Calculated properties

Within PBE0-D3(BJ), gaseous Rh(CH2CHCH2)(CO)2 is found to have a permanent dipole moment of 2.31 D, an ε<sub>HOMO</sub> of -6.64 eV, a calculated ΔE<sub>HOMO</sub>-LUMO of 4.95 eV, a zero-point vibrational energy (ZPVE) of 229.6 kJ mol⁻¹ and a standard absolute entropy, 298 K of 391 J/(mol K).
Within ωB97M-V/SMD//B3LYP-D4, TS3 of the aqueous Si(NH<sub>2</sub>)<sub>2</sub>F-NHSiH<sub>3</sub> + H2O reaction assisted by NH<sub>3</sub> (Si–N cleavage, cluster model of SiN_x) (3 further explicit waters, etchant at 1 mol/L, associative path; at this point: H transfer) is found to have a WBI of the Si–N bond to the leaving group of 0.74, an IAO partial charge of the central Si of 1.78 e and an IAO-derived partial atomic charge on the N being displaced of -1.18 e.